{"compound": "InGaZnO4 (indium gallium zinc oxide)", "space_group": "P2/m", "system": "W–vacancy complex (W_In–v_In), Ga and Zn ordered in rows, charge -1, spin 1/2, on the In site with 6 O at a mean 2.19 Å and the In site with 6 O at a mean 2.19 Å, about C1 symmetry, nucleus: O with 1 W at 2.03 Å, 1 Zn at 2.03 Å and 2 In at 2.21 to 2.22 Å, 2.03 Å from the atom with the most spin", "method": "r2SCAN on HSE06 geometries", "remark": "sensitive to the k-mesh", "¹⁷O nuclear quadrupole coupling e²Qq/h [MHz]": 0.92, "N↑ − N↓ in the atom's Voronoi cell [electrons]": 0.042}
{"compound": "the aqueous equilibrium [Bi(C2H6O7P2)(H2O)6]⁺ ⇌ [Bi(C2H5O7P2)(H2O)4] + 2 H2O + H⁺", "system": "ligand, in any protonation state: 1-hydroxyethane-1,1-diphosphonate", "method": "r2SCAN-D4/SMD//B3LYP-D4 with no outer waters and a literature proton hydration energy", "remark": "the same calculation in ωB97M-V/SMD missed its lab check; the method's mean absolute error on like measurements is 4.0 log units", "acidity constant pK_a at 25 °C": 0.0}
{"compound": "a shorted capacitor of polar (Pca21) Hf0.5Zr0.5O2 (001) between Mo(110) electrodes", "system": "8 cation planes thick, ordered alloy, bcc Mo strained to fit the film, abrupt single-domain model, polarization counted from cubic fluorite, with 1/2 F added for each outermost cation at its top interface, polarized away from the top interface", "method": "r2SCAN+rVV10", "remark": "not checked against measurements", "out-of-plane electric field in the film (negative when opposite to the polarization) [MV/cm]": 1.3}
{"compound": "P-doped 2H-MoS2 (P63/mmc) with 1.56% of S sites substituted (5.8×10²⁰ cm⁻³)", "system": "bulk layered structure, periodically repeated neutral impurities, r2SCAN+rVV10 lattice of the pure host, spin-orbit coupling not included", "method": "r2SCAN on r2SCAN+rVV10 geometries", "remark": "the same calculation in HSE06 missed its lab check", "theoretical energy gap change of the dopant-free host with an equal number of holes in a homogeneous neutralizing background [eV]": 0.007, "optical effective mass m*_opt of the dopant-free host with as many holes and a uniform neutralizing background [m_e]": 0.848, "unscreened plasmon energy of the undoped host at matched hole density in a homogeneous neutralizing background [eV]": 0.968}
{"compound": "MgO (magnesium oxide)", "system": "missing Mg atom, spin-polarized, total moment 4 μB at charge state +2 and 3 μB at charge state +1", "method": "HISS", "remark": "the spin is unsure; such values missed their lab check", "energy released on relaxing charge state +2 from the equilibrium geometry of charge state +1 to its own [eV]": 1.29, "Huang–Rhys factor in charge state +2, starting from the geometry of charge state +1": 20, "effective harmonic phonon energy of the q = +2 potential energy curve in the +2/+1 configuration coordinate diagram [meV]": 56, "energy released on relaxing charge state +1 from the equilibrium geometry of charge state +2 to its own [eV]": 1.34, "Huang–Rhys factor in charge state +1, starting from the geometry of charge state +2": 20, "effective harmonic phonon energy of the q = +1 potential energy curve in the +2/+1 configuration coordinate diagram [meV]": 62}
{"compound": "CH3OH(a) → CH3(a) + OH(a) on oxygen-precovered iridium (111) at 9.7 O nm⁻²", "system": "1.03 nm² surface supercell", "method": "harmonic transition-state theory on r2SCAN+rVV10//rev-vdW-DF2", "remark": "the same calculation in rev-vdW-DF2 missed its lab check on clean surfaces' barriers; the barrier may be too high, as the path starts above the reactants' lowest state; the layer rearranges into a higher form than its reference, and a lower one may exist; the search may have missed a lower arrangement of the layer", "common logarithm of the reaction probability per surface collision from the gas phase at 300 °C, layer blocking not included": -17.5}
{"compound": "gaseous ZnCl2(OMe2)", "system": "name: dichloro(dimethyl ether)zinc", "method": "binary-encounter-Bethe (BEB) theory on G0W0 levels//ωB97X-D3(BJ)", "remark": "not checked against measurements", "total cross section for ionization by electron impact at 12 eV [Å²]": 0.359, "total cross section for ionization by electron impact at 15 eV [Å²]": 2.24, "total cross section for ionization by electron impact at 20 eV [Å²]": 5.69, "total cross section for ionization by electron impact at 30 eV [Å²]": 10.8, "total cross section for ionization by electron impact at 50 eV [Å²]": 15.3, "total cross section for ionization by electron impact at 70 eV [Å²]": 16.5}
{"compound": "tetragonal (P4mm) PbTiO3(001) sandwiched between short-circuited Al(001) electrodes", "system": "16 cation planes, TiO2/PbO terminated (bottom/top), fcc Al electrodes strained to the film, abrupt monodomain model, P pointing toward the top interface, planes counted from the interface P points away from", "method": "r2SCAN+rVV10", "remark": "not checked against measurements", "out-of-plane polar shift between the cation and anion sublattices at cation layer 13 [Å]": 0.37, "out-of-plane polar shift between the cation and anion sublattices at cation layer 14 [Å]": 0.53, "out-of-plane polar shift between the cation and anion sublattices at cation layer 15 [Å]": 0.37, "out-of-plane polar shift between the cation and anion sublattices at cation layer 16 [Å]": 0.58}
{"compound": "gaseous TiCl3(hmds)", "system": "name: (bis(trimethylsilyl)amido)trichlorotitanium", "method": "binary-encounter-Bethe (BEB) theory on G0W0 levels//ωB97X-D3(BJ)", "remark": "not checked against measurements", "total cross section for ionization by electron impact at 70 eV [Å²]": 41.4, "total cross section for ionization by electron impact at 100 eV [Å²]": 39.8, "total cross section for ionization by electron impact at 200 eV [Å²]": 30.9, "total cross section for ionization by electron impact at 500 eV [Å²]": 17.8, "total cross section for ionization by electron impact at 1000 eV [Å²]": 10.7}
{"compound": "gaseous GeClI3", "system": "name: chlorotriiodogermane", "method": "binary-encounter-Bethe (BEB) theory on G0W0 levels//ωB97X-D3(BJ)", "remark": "not checked against measurements", "electron energy at the peak of the ionisation cross section [eV]": 56}
{"compound": "SiH2I2 surface species on a Mo5Si3(110) slab with silicon termination", "method": "detailed balance with unit sticking on rev-vdW-DF2", "remark": "this method missed its lab check on binding energies; some starts fell apart, so it may be short-lived", "log10 k_des (s⁻¹) at 200 °C": -3.8, "log10 k_des (s⁻¹) at 300 °C": -0.1, "log10 k_des (s⁻¹) at 400 °C": 2.4}
{"compound": "Cl elimination from adsorbed Si2Cl6 to adsorbed SiCl2SiCl3 on Si-terminated CoSi2(111) carrying 2.7 EtCp/nm²", "system": "1.49 nm² surface supercell", "method": "RPBE//rev-vdW-DF2", "remark": "the barrier may be too high, as the path starts above the reactants' lowest state; the layer rearranges into a higher form than its reference, and a lower one may exist; the barrier may be too low, as DFT didn't follow the whole path; the reactant is unbound in this method, so this means little", "forward activation barrier from the adsorbed reactant [eV]": 2.71}
{"compound": "a-In-Zn-O (cation ratio In:Zn = 5:1)", "system": "O atom (of a hydroxyl; neighbours In at 2.24 Å (which has 6 O), In at 2.27 Å (6 O), In at 2.33 Å (6 O); H at 1.007 Å; 1.01 Å from the defect) at interstitial H (charge +1; as a hydroxyl; nearest metals Zn at 2.2 Å, In at 2.5 Å, In at 2.5 Å, Zn at 2.7 Å and In at 2.8 Å), spectral broadening 1 eV, measured ZnO peak used as the energy calibration standard", "method": "r2SCAN with a full core hole", "remark": "such values missed their lab check; a learned potential made the glass", "O K-edge XANES onset energy at σ = 0.25 Mb [eV]": 533.13, "spectral centroid Ec of the oxygen K-edge absorption in the range 528 to 548 eV [eV]": 538.96, "X-ray absorption peak energy Ep (O K edge, 1st of 3 peaks) [eV]": 535.0, "energy of the 2nd of 3 peaks in the O K-edge XANES [eV]": 537.6, "energy of the 3rd of 3 absorption maxima at the oxygen K edge [eV]": 539.6}
{"compound": "interstitial H near the interface of amorphous Al2O3 on ZnO(11-20)", "system": "5.5 Å into the ZnO from interface 1, bonded to 1 O at charge +1, bonded to 3 Zn at charge -1, Fermi level at the VBM of ZnO, against H2 molecules", "method": "HISS", "remark": "one site in one model; not checked against measurements", "formation energy of the defect with charge q = +1 [eV]": -2.24, "formation energy of the defect with charge q = 0 [eV]": 2.73, "formation energy of the defect with charge q = -1 [eV]": 5.36}
{"compound": "a-In-Zn-O (cation ratio In:Zn = 1:3)", "system": "Zn atom (bonded to 4 O at 1.87 to 2.03 Å), pristine structure from quench run 7", "method": "HSE06 on r2SCAN geometries", "remark": "such values missed their lab check; a learned potential made the glass", "⁶⁷Zn quadrupolar coupling constant C_Q [MHz]": -23.5}
{"compound": "α-quartz SiO2(0001) with a geminal silanol density of 9.7 nm⁻²", "system": "surface Si atom (bonded to 4 O, and to C of the adsorbate; 0.9 Å below the adsorbate-free surface's top heavy atom) beside intact adsorbed CH2, coverage 0.70 × 10¹⁴ cm⁻²", "method": "r2SCAN on r2SCAN+rVV10 geometries", "remark": "at best metastable, as a reacted form is lower", "net Bader charge of the silicon atom in the ground state [e]": 3.17, "Bader charge of Si with the core hole (hole charge included) [e]": 3.16}
{"compound": "reaction Cu(P(CH3)3)(Cp)* → Cu(P(CH3)3)* + (Cp)* on Al/Cu-terminated θ-CuAl2(101)", "method": "r2SCAN+rVV10//rev-vdW-DF2", "remark": "this method puts whole depositions too far uphill; a bond is so stretched that an adsorbate may be little more than its pieces", "ΔEr (each adsorbed species calculated separately) [eV]": -1.16}
{"compound": "Zn/Zr co-substituted wurtzite AlN with cation-site fractions of 16.7% Zn and 16.7% Zr", "system": "(0001) thin film, in-plane biaxial strain -2%, one Al32Zn8Zr8N48 quasirandom supercell, homogeneous ferroelectric switching along the path through the planar h-BN-like configuration", "method": "r²SCAN", "remark": "the same calculation in r2SCAN+rVV10 missed its lab check; real films switch at far lower fields", "intrinsic coercive field from max. dE/dP along the path, forward switching [MV/cm]": 37.1, "ideal coercive field from the steepest point of the switching energy profile, backward [MV/cm]": 37.0}
{"compound": "the gas-phase protolysis Rh(MeCp)(chd) + N2H4 → Rh(NH2NH)(chd) + MeCpH", "system": "MeCpH: 1-methylcyclopentadiene, chd: 1,3-cyclohexadiene", "method": "PW6B95-D3(BJ)//ωB97X-D3(BJ)", "remark": "the same calculation in ωB97M-V missed its lab check on activation energies", "activation enthalpy at 298 K relative to the separated reactants on the singlet surface [kJ/mol]": 152.7}
{"compound": "gas-phase dissociative ionization e⁻ + PMe2(OiPr) → PMe(OiPr) + CH3⁺ + 2 e⁻", "method": "B2GP-PLYP-D3(BJ)//ωB97X-D3(BJ)", "remark": "not checked against measurements", "thermochemical threshold Eth(0 K) [eV]": 12.69}
{"compound": "bare (111) face of Cu2O", "system": "surface O atom (bonded to Cu, and to C and Ga of the adsorbate; 1.1 Å above the adsorbate-free surface's top heavy atom) beside reacted GaMe3 (split into C2H6Ga (on O) and CH3O (with O from the slab, with no bond to the surface)), coverage 0.81 × 10¹⁴ cm⁻²", "method": "r2SCAN on r2SCAN+rVV10 geometries", "remark": "another termination may be more stable; the surface is metastable, as it has a lower form; includes a rearrangement of the slab; other products may be lower", "net Bader charge of the oxygen atom in the ground state [e]": -1.18, "Bader charge of O with the core hole (hole charge included) [e]": -0.72}
{"compound": "surface site with coordination number 5 on α-AlF3(01-12)", "system": "ligand transfer F* + In(CH3)3 → CH3* + InF(CH3)2, which hands CH3 to a top Al atom (originally bonded to 5 F), surface unit cell of 1.92 nm²", "method": "r2SCAN+rVV10", "equilibrium length of the newly formed C-Al bond in the optimized product structure [Å]": 1.96}
{"compound": "decomposition of adsorbed Ti(CH3)Cl3 to adsorbed Ti(CH3)Cl2 and adsorbed Cl on aluminum-terminated Al3Ti(110) with 17.1 preadsorbed aluminum atoms per square nanometer", "system": "1.4 nm² surface supercell", "method": "RPBE//rev-vdW-DF2", "remark": "DFT didn't follow the whole path; the reactant is unbound in this method, so this means little", "forward activation barrier from the adsorbed reactant [eV]": 0.39}
{"compound": "gaseous TaO2I", "system": "name: iododioxotantalum", "method": "binary-encounter-Bethe (BEB) theory on G0W0 levels//ωB97X-D3(BJ)", "remark": "not checked against measurements", "total cross section for ionization by electron impact at 100 eV [Å²]": 12.5, "total cross section for ionization by electron impact at 200 eV [Å²]": 9.93, "total cross section for ionization by electron impact at 500 eV [Å²]": 5.87, "total cross section for ionization by electron impact at 1000 eV [Å²]": 3.57}
{"compound": "transition state of the gas-phase ligand exchange Ir(acac)3 + BH3 → IrH(acac)2 + BH2OC(CH3)(CHC(CH3)(O))", "system": "singlet path, step 2 of 2; acac: acetylacetonate", "method": "ωB97X-D3(BJ)", "absolute value of the imaginary frequency [1/cm]": 108, "sum of Hirshfeld charges on the atoms of the first reactant [e]": 0.07}
{"compound": "AlN (aluminum nitride)", "system": "Al-site Sr, spin-polarized, total moment 1 μB at charge state 0 and 0 μB at charge state -1", "method": "r²SCAN", "remark": "such values missed their lab check", "PL band width W(0 K) for electron capture by the 0 state [eV]": 0.47}
{"compound": "product complex for the gas-phase protonolysis reaction Nb(CH3O)5 + HCOOH → Nb(CH3O)4(HCOO) + CH3OH", "system": "total electron spin 0", "method": "ωB97X-D3(BJ)", "length of the Nb–O bond that is cleaved in the reaction [Å]": 2.28, "Mayer bond order of the reaction's scissile Nb–O bond": 0.36, "length of the H–O bond that is cleaved in the reaction [Å]": 1.56, "Mayer bond order of the reaction's scissile H–O bond": 0.21, "Nb-O bond distance (bond that forms during the reaction) [Å]": 2.15, "Nb–O Mayer BO (bond made in the reaction)": 0.47}
{"compound": "gaseous SiH4", "system": "name: silane", "method": "G0W0@ωB97X-D3(BJ)//ωB97X-D3(BJ)", "EB of occupied level 1 (numbered from the HOMO, degenerate levels grouped) [eV]": 12.9, "EB of occupied level 2 (numbered from the HOMO, degenerate levels grouped) [eV]": 18.6}
{"compound": "amorphous In-Ga-Zn oxide (In:Ga:Zn = 5:1:6)", "system": "O atom (bonded to 2 In and 2 Zn; 3.07 Å from the defect) at an O vacancy with one H 2.5 Å away (charge -1; as H on metal; the missing O was bonded to 2 In and 2 Zn; the metals nearest to the vacant site are In at 1.6 Å, In at 1.9 Å, In at 2.5 Å, Zn at 2.5 Å and Zn at 2.8 Å)", "method": "LAK on r2SCAN geometries", "remark": "such values missed their lab check; a learned potential made the glass; it may ionize in a larger cell; metals trap two of the electrons, and in HSE06 such forms are almost never as stable as charge +1; includes a lasting rearrangement of the glass; the sign means little, as η is near 1", "C_Q(¹⁷O) [MHz]": 2.55}
{"compound": "a-In-Ga-O (cation ratio In:Ga = 1:1)", "system": "O atom (bonded to 1 In and 2 Ga at 1.85 to 2.17 Å), pristine structure from quench run 6", "method": "HSE06 on r2SCAN geometries", "remark": "such values missed their lab check; a learned potential made the glass", "C_Q(¹⁷O) [MHz]": 4.05}
{"compound": "monoclinic ZrO2", "system": "Hf–O complex (Hf_Zr–O_i), charge +1, spin 1/2, about C1 symmetry, nucleus: O with 1 O at 1.37 Å, 2 Zr at 2.19 to 2.30 Å and 1 Hf at 2.36 Å, 1.37 Å from the atom with the most spin", "method": "HSE06", "remark": "this charge is never the stable one", "¹⁷O A-tensor eigenvalue of smallest magnitude [MHz]": 10.5, "¹⁷O A-tensor eigenvalue of intermediate magnitude [MHz]": 16.3, "oxygen-17 hyperfine interaction tensor eigenvalue farthest from zero [MHz]": -85.6, "core spin-polarisation contribution to A_iso(¹⁷O) [MHz]": 24.6}
{"compound": "monoclinic HfO2", "space_group": "P21/c", "system": "S on O's site next to W on Hf's site, charge 0, spin 1, on the O site with 3 Hf at a mean 2.08 Å, about C1 symmetry, nucleus: S with 1 W at 2.28 Å and 2 Hf at 2.39 to 2.53 Å, part of the defect, 2.28 Å from the atom with the most spin", "method": "DD-PBE0 on HSE06 geometries", "³³S NQCC [MHz]": 8.02, "N↑ − N↓ in the atom's Voronoi cell [electrons]": 0.059}